DFT results

formula, symmetry, functional, result
MnCoPdNi, Pmmm, PET-OMat-S (machine-learned potential), shear modulus (Hill average) 77.27 GPa; Young's modulus (Hill average) 194.5 GPa; Poisson's ratio (Hill average) 0.258; longitudinal speed of sound in a polycrystal 5.064 km/s; transverse speed of sound in a polycrystal 2.891 km/s; elastic Debye temperature 411.8 K
MnFe₂NiGe₂, P3m1, MACE-MPA-0 (machine-learned potential), shear modulus (Hill average) 53.54 GPa; Young's modulus (Hill average) 141.1 GPa; elastic constant C11 240.2 GPa; elastic constant C12 107.2 GPa; elastic constant C13 61.31 GPa; elastic constant C33 229.4 GPa